Calculated properties

formula	space group	system	theory	remark	first (lowest) phonon-scattering resonance frequency, from phase shifts, whether sharp or broad [THz]
β-Ga2O3	C2/m	interstitial N, neutral, 1 unpaired electron	HSE06 (partly with r2SCAN force constants) + T-matrix	not checked against measurements; leaves out scattering by the defect's spin or reorientation	3.8